Simulation summary

Within GGA-PBEsol, bulk diffusion of Te in fcc Ag (remark: the same calculation in r2SCAN missed its lab check) is found to have a ΔE_sub of Te relative to the most stable Te state there of 0.00 eV and an energy of the Te_Ag–V_Ag pair relative to the most stable Te state there of 0.69 eV.